DFT results

crystal; symmetry; functional; shear modulus [GPa]; Young's modulus [GPa]
W3Fe7Si2; P3m1; r²SCAN; 122; 309
tetragonal lanthanum oxyselenide (La₂O₂Se); I4/mmm, #139; r²SCAN+rVV10; 32; 84
hexagonal vanadium ruthenium arsenide VRuAs; P-62m, #189; r²SCAN; 95; 245
tetragonal scandium palladium hydride Sc₇Pd₃H₈; P4/mmm, #123; r²SCAN; 53; 137